DFT results

CdSCl (P21/m, monoclinic); PET-OMat-S+D3(BJ) (machine-learned potential); mean atomic volume: 22.3 A^3/atom